Computed values

Task: estimate the DD-r²SCANH result for Ca₄B₂O₆BrCl (P3m1, trigonal).
Answer: calculated minimum direct band gap 6.595 eV

Task: estimate the DFT (r2SCAN) result for Zn₂SbBr (P4̄m2, tetragonal).
Answer: calculated minimum direct band gap 1.380 eV